First-principles data

compound & space group & system & theory & remark & result \\
\hline
tetragonal InGa$_{2}$AlAs$_{4}$ & I-4 & neutral indium vacancy, 40-atom cell, from the pure elements & AM05 & doubtful: it includes the strain energy of another functional's geometry & energy of formation 3.46 eV \\
trigonal Ba$_{3}$CaSn$_{2}$O$_{9}$ & P-3m1 & neutral oxygen vacancy (next to 1 Ca and 1 Sn), 30-atom cell & HSE06 & - & electronic density of states near the Fermi level (within about 0.4 eV) 0.524 states/eV per atom \\
rhombohedral Cd$_{4}$HgSTe$_{4}$ (11-20) surface & R3m & 9.0 Å film & HISS & doubtful: it includes the strain energy of another functional's geometry & surface energy 0.22 J/m^2 \\
monoclinic SnSi$_{10}$C & Pm & aluminum substituting for silicon (site 10 of 10), 1 in 40 & HSE06 & doubtful: it includes the strain energy of another functional's geometry & substitutional energy 0.87 eV \\